DFT results

* cyclo[CH2CHCHCHCHCH]/TiSi(210) (Si termination, b < c < a): rev-vdW-DF2 (remark: this method missed its lab check) formation energy (against CH4(g) and H2(g)) 5.89 eV